compound & space group & case & theory & remark & result \\
\hline
tetragonal Ru$_{3}$MoV$_{2}$ & P4/mmm & - & r²SCAN & - & length of lattice vector a 2.905 Å; cell length c 9.828 Å \\
Ir4Ni5 & I4/mmm & (110) surface, 11.0 Å film & HSE & - & calculated bandgap 0.00 eV \\
VPt2Se4Te2 & C2/m & S substituting for Te, 1 in 6 & HSE06+D3(BJ) & doubtful: it includes the strain energy of another functional's geometry & ΔE$_{sub}$ 0.09 eV \\
orthorhombic Ru$_{3}$NbTa & Cmcm & - & GGA-PBEsol & - & mean atomic volume 15.3 Å³ per atom \\